DFT results

Sr3Se2S (Immm)
functional: r2SCAN+rVV10
4p orbital population per Se atom (occupied states): 5.5
DOS-weighted average of E − E_VBM over occupied Se 4p states: -1.14 eV
3p orbital population per S atom (occupied states): 5.5
DOS-weighted average of E − E_VBM over occupied S 3p states: -1.32 eV

orthorhombic Ti2VGa (Ama2)
functional: DFT-r2SCAN
4p orbital population per Ga atom (occupied states): 2.8
gallium 4p band centre (filled states only, Fermi level at zero): -2.64 eV

orthorhombic La3Ag2Au (Cmmm)
functional: DFT-r2SCAN
5d orbital population per Au atom (occupied states): 9.5
gold 5d band centre (filled states only, Fermi level at zero): -4.93 eV

phenakite-type Li2SeO4
functional: DFT-r2SCAN
4p orbital population per Se atom (occupied states): 1.4
DOS-weighted average of E − E_VBM over occupied Se 4p states: -5.09 eV
2p orbital population per O atom (occupied states): 5.0
DOS-weighted average of E − E_VBM over occupied O 2p states: -1.93 eV

rhombohedral EuCuO2 (R-3m)
functional: r2SCAN+U
5d orbital population per Eu atom (occupied states): 1.2
europium 5d band centre (filled states only, Fermi level at zero): -3.52 eV
4f orbital population per Eu atom (occupied states): 6.3
europium 4f band centre (filled states only, Fermi level at zero): -1.39 eV
3d orbital population per Cu atom (occupied states): 9.6
copper 3d band centre (filled states only, Fermi level at zero): -2.45 eV

triclinic C28H22N2Nd2O18 (P-1)
functional: r2SCAN+rVV10
2p orbital population per C atom (occupied states): 2.6
DOS-weighted average of E − E_VBM over occupied C 2p states: -5.25 eV
2p orbital population per O atom (occupied states): 4.7
DOS-weighted average of E − E_VBM over occupied O 2p states: -3.43 eV

tetragonal Ca2Ni4As3P (P-4m2)
functional: DFT-r2SCAN
3p orbital population per P atom (occupied states): 3.9
phosphorus 3p band centre (filled states only, Fermi level at zero): -4.31 eV

triclinic Pd4Cu5Si (P-1)
functional: DFT-r2SCAN
4d orbital population per Pd atom (occupied states): 9.4
palladium 4d band centre (filled states only, Fermi level at zero): -3.39 eV
3d orbital population per Cu atom (occupied states): 9.8
copper 3d band centre (filled states only, Fermi level at zero): -2.63 eV
3p orbital population per Si atom (occupied states): 2.8
silicon 3p band centre (filled states only, Fermi level at zero): -4.76 eV